Calculated properties

crystal	system	theory	remark	length of the new Hf-N bond in the product [Å]
amorphous Si3N4 surface with 4.3 NH2 nm⁻² and 4.3 NH nm⁻²	reaction N-H* + Hf(OtBu)4 → N-Hf(OtBu)3* + tBuOH (Hf(OtBu)4 = tetrakis(tert-butoxo)hafnium), 2.33 nm² supercell	r2SCAN+rVV10	its edge-sharing tetrahedra may be unusually reactive; one patch of a glass that a learned potential made; the slab has a lower form	2.10